Within HSE06, Co substituting for Zn (site 2 of 5) in ZnS in Cm (1 in 15) is found to have a substitutional energy of 0.08 eV.
Within PBEsol, Pt on the Au site (11-fold site) in ZrAu₃Al₂ in P6₃/mmc, no. 194 (site fraction 1/18) is found to have a substitutional energy of -1.10 eV.
Al on the Si site (site 1 of 6) in ordered Si₁.₅Ge₀.₅C in P1, no. 1 (site fraction 1/12) was studied in r2SCAN, where its substitutional energy equals -0.44 eV.
Ge on the Bi site (14-fold site) in Sr₈Bi₄OF₂ in I4/mmm, no. 139 (site fraction 1/8) was studied in PBEsol, where its substitutional energy equals 1.74 eV.
Within mBEEF, S on the Te site in V₂Te in P4/nmm, no. 129 (site fraction 1/8) (remark: doubtful: it includes the strain energy of another functional's geometry) is found to have a substitutional energy of -1.35 eV.
Within MACE-MPA-0+D3(BJ) (machine-learned potential), N substituting for O (site 2 of 3) in Pb3Hf2SnO9 in P3m1 (1 in 18) is found to have a substitutional energy of 4.49 eV.
Within PBEsol, In substituting for Ge in CoTl2GeO6 in R3 (1 in 4) is found to have a substitutional energy of 0.70 eV.
Within PBEsol, Mo on the Fe site in Zr₅Fe₂Pd in I4/mcm, no. 140 (site fraction 1/8) is found to have a substitutional energy of 0.98 eV.
Within r2SCAN, Cr on the Si site in Mg₂SiO₄ in P3̄m1, no. 164 (site fraction 1/6) (remark: doubtful) is found to have a substitutional energy of 3.37 eV.
Within r2SCAN+rVV10, Ge on the Al site (next to 6 Al and 6 Ta) in TiTa₅Al₂C₄ in P3m1, no. 156 (site fraction 1/8) is found to have a substitutional energy of 0.52 eV.
Within optB88-vdW, Ag on the Ru site in RuRh₄Al₅ in P4/mmm, no. 123 (site fraction 1/4) (remark: doubtful: it includes the strain energy of another functional's geometry) is found to have a substitutional energy of 1.61 eV.
Ag on the Mg site (10-fold site) in SrMg₅Zn₂ in Immm, no. 71 (site fraction 1/15) was studied in PET-OMat-S (machine-learned potential), where its substitutional energy equals -0.34 eV.
Bi on the Cd site (site 1 of 2) in ordered Cd₀.₅Zn₀.₅S in Cm, no. 8 (site fraction 1/8) was studied in HSE06 (remark: doubtful: it includes the strain energy of another functional's geometry), where its substitutional energy equals 2.71 eV.
Within r2SCAN, Y on the La site in LaInOSe₂ in Aem2, no. 39 (site fraction 1/8) is found to have a substitutional energy of 0.27 eV.
Within r2SCAN+rVV10, Cu on the Se site (site 1 of 2) in rhombohedral InSe (site fraction 1/14) is found to have a substitutional energy of 3.60 eV.
Ni on the Co site in MnCoSn₄ in C2/m, no. 12 (site fraction 1/4) was studied in PET-OMat-S (machine-learned potential) (remark: doubtful), where its substitutional energy equals -0.06 eV.